Within DFT (PBEsol), polar orthorhombic HfO2 (space group Pca2_1) with 3.12% of the cations replaced by Si and 3.12% by Ce (cell and ions relaxed to zero stress, single Hf30SiCeO64 SQS cell, single-domain state, 1 along the long axis, 3 along P measured from the fluorite phase) (remark: not checked against measurements) is found to have an elastic constant C11 of 341 GPa, an elastic constant C22 of 385 GPa, an elastic constant C33 of 381 GPa, an elastic constant C23 of 134 GPa, an elastic constant C13 of 109 GPa and an elastic constant C12 of 136 GPa.
polar orthorhombic HfO2 (space group Pca2_1) with 3.12% of the cations replaced by Al and 3.12% by P (cell and ions relaxed to zero stress, single Hf30AlPO64 SQS cell, single-domain state, 1 along the long axis, 3 along P measured from the fluorite phase) was studied in DFT (PBEsol) (remark: not checked against measurements; a more distorted form of the stress-free polar phase is lower), where its elastic constant C11 equals 323 GPa, its elastic constant C22 equals 355 GPa, its elastic constant C33 equals 364 GPa, its elastic constant C23 equals 127 GPa, its elastic constant C13 equals 105 GPa and its elastic constant C12 equals 124 GPa.